DFT results

We ran r²SCAN+U on Ni(BF4)F2 in #2 and found that its mass density is 2.91 g/cm^3 and its ΔE vs. competing phases is 105 meV atom⁻¹.

We ran r²SCAN+rVV10 on Al3Si4Sb3 in #166 and found that its mass density is 3.86 g/cm^3, its ΔE vs. competing phases is 358 meV atom⁻¹, its atomisation energy per atom is 3.67 eV per atom and its total density of states (TDOS) at EF is 0.36 per eV per atom.